DFT results

According to RPA on RPBE's orbitals, for r2SCAN's lowest face, cubic Al1 Ho3 N1 (No. 221) has a surface formation energy calculated within the random-phase approximation (RPA) of 1.38 J m-2.

According to RPA on RPBE's orbitals, for r2SCAN+rVV10's lowest face, monoclinic F2 O2 Sr2 (No. 12) has a surface formation energy calculated within the random-phase approximation (RPA) of 0.42 J m-2.

According to RPA on RPBE's orbitals, for r2SCAN+rVV10's lowest face, rock-salt CaO (Fm-3m) has a surface formation energy calculated within the random-phase approximation (RPA) of 0.84 J m-2.

At the RPA on RPBE's orbitals, for r2SCAN's lowest face level, tetragonal Al2 Os1 Pd1 (No. 123) shows a surface formation energy calculated within the random-phase approximation (RPA) of 2.29 J m-2.

According to RPA on RPBE's orbitals, for r2SCAN's lowest face, rock salt PaP has a surface formation energy calculated within the random-phase approximation (RPA) of 1.61 J m-2.

According to RPA on RPBE's orbitals, for r2SCAN's lowest face, AlB2-type zirconium diboride has a surface formation energy calculated within the random-phase approximation (RPA) of 3.24 J m-2.

According to RPA on RPBE's orbitals, for r2SCAN's lowest face, AlB2-type scandium diboride has a surface formation energy calculated within the random-phase approximation (RPA) of 2.60 J m-2.

According to RPA on RPBE's orbitals, for r2SCAN's lowest face, FeSi-type PtAl has a surface formation energy calculated within the random-phase approximation (RPA) of 1.80 J m-2.

At the RPA on RPBE's orbitals, for r2SCAN's lowest face level, tetragonal Al4 Er2 Ge2 Rh1 (No. 139) shows a surface formation energy calculated within the random-phase approximation (RPA) of 1.22 J m-2.

According to RPA on RPBE's orbitals, for r2SCAN+rVV10's lowest face, hexagonal Ga2 Y1 (No. 191) has a surface formation energy calculated within the random-phase approximation (RPA) of 1.32 J m-2.

According to RPA on RPBE's orbitals, for r2SCAN's lowest face, rhombohedral P1 S1 Y2 (No. 166) has a surface formation energy calculated within the random-phase approximation (RPA) of 0.93 J m-2.

At the RPA on RPBE's orbitals, for r2SCAN+rVV10's lowest face level, hexagonal titanium aluminum carbide 312 (Ti3AlC2) (No. 194) shows a surface formation energy calculated within the random-phase approximation (RPA) of 2.22 J m-2.

At the RPA on RPBE's orbitals, for PBEsol's lowest face level, cubic Cr1 V1 (No. 221) shows a surface formation energy calculated within the random-phase approximation (RPA) of 3.14 J m-2.

According to RPA on RPBE's orbitals, for r2SCAN+rVV10's lowest face, rhombohedral sodium lutetium sulfide (NaLuS2) (No. 166) has a surface formation energy calculated within the random-phase approximation (RPA) of 0.59 J m-2.

At the RPA on RPBE's orbitals, for r2SCAN's lowest face level, tetragonal Au2 Y1 (No. 139) shows a surface formation energy calculated within the random-phase approximation (RPA) of 1.27 J m-2.

At the RPA on RPBE's orbitals, for r2SCAN's lowest face level, orthorhombic Au1 Ge1 Y2 (No. 38) shows a surface formation energy calculated within the random-phase approximation (RPA) of 1.11 J m-2.